DFT results

At the HSE06 ΔSCF level, an added S atom (bonded to 3 In at 2.47 to 2.58 Å and 1 Zn at 2.56 Å; 1.5 Å into the amorphous InGaZnO4 from the interface) at an O vacancy with added S (charge 0; 1.5 Å into the amorphous InGaZnO4 from the interface) in a stack of amorphous SiO2 on amorphous InGaZnO4 (remark: atoms' shifts narrowly missed their lab check; one small model of the interface) shows a core-level S 2p3/2 binding energy (from the valence band maximum of amorphous InGaZnO4, calibrated to one measured line) of 159.75 eV.